First-principles data

crystal & space group & theory & net magnetic moment [μB/atom] \\
\hline
cubic ordered Sr0.75Ca0.25 & Pm-3m, no. 221 & r2SCAN & 0.19 \\